compound & symmetry & case & functional & remark & computed band gap [eV] & experimental value \\
\hline
Ga$_2$CuRh$_2$MnTi$_2$ & P$\bar{4}$m2 & - & mBEEF & - & 0.00 & - \\
Ag2CdSiS3Te & Cm & +2.4% biaxial strain in the (001) plane, other dimensions held & HSE & - & 1.44 & - \\
C32H30O8S2 & P-1 & at 1.5 GPa & HSE06+D3(BJ) & doubtful: the cell isn't fully relaxed & 1.23 & - \\
PbTe & P63/mmc & +2% uniaxial strain along [0001], other dimensions held & TASK & - & 1.03 & unstrained PbTe (phase not stated): band gap = 0.3 eV (300 K, direct, at L point) \\
Al$_6$MoNb & P4/mmm & -4.5% strain along the [001] axis, no transverse cell relaxation & mBEEF & - & 0.00 & - \\
MgCd3Hg2Te6 & C2 & - & HSE & - & 1.24 & - \\
NiFe$_3$ & Immm & - & revTPSS & - & 0.00 & - \\
Sn$_4$PdRhBa$_2$ & Amm2 & - & AM05 & - & 0.00 & - \\
AgCu$_2$Ga & P4/mmm & lattice parameters set to AuCu$_2$Ag values & HSE & - & 0.00 & - \\
ZrAg$_3$NaSe$_2$S$_2$ & Cmm2 & - & GGA-PBEsol & - & 1.15 & - \\
Al$_5$RhZr & P4/mmm & biaxially strained by -0.8% in the (100) plane & GGA-PBEsol & - & 0.00 & - \\
Al$_3$Ga$_5$As$_8$ & R3m & R3m ordered phase, 38% dissimilar pairs & r²SCAN & - & 1.22 & - \\